At the r²SCAN+rVV10 level, the (001) surface plane of ZrS3 (zirconium trisulfide) [P2_1/m] (terminated by 2 S over Zr) shows a surface energy of 0.17 J/m2.
At the r²SCAN+U level, the (100) surface of NiSeO3 [Pnma] (ending in 2 O over O) shows a surface energy of 0.67 J/m2.
According to DFT-r2SCAN, a (001)-oriented Pd3Ge surface [Cmcm] (terminated by Pd over PdGe) has a surface energy of 1.41 J/m2.
According to DFT-r2SCAN, a (110)-oriented chalcopyrite BeGeN2 surface (terminated by BeGeN2 over BeGeN2) has a surface energy of 2.32 J/m2.
At the DFT-r2SCAN level, a (101)-oriented CaMgPb surface [Pnma] (terminated by Pb over Ca) shows a surface energy of 0.72 J/m2.
At the DFT-r2SCAN level, the (100) surface of Al2SiO4F2 [Pnma] (ending in half a plane of O2F4 over 2 Al) shows a surface energy of 1.71 J/m2.
According to DFT-r2SCAN, a (10-10)-oriented Y5Ge3O surface [P6_3/mcm] (terminated by Ge over Y) has a surface energy of 1.36 J/m2.
According to DFT-r2SCAN, the (001) surface of TaFeGe [Pnma] (ending in Fe over Ge) has a surface energy of 2.22 J/m2.